First-principles data

When Zn substituting for Mg in Sr4Mg3 (space group Cmmm) (1 in 12) is calculated with HSE, the energy of substitution is 0.18 eV.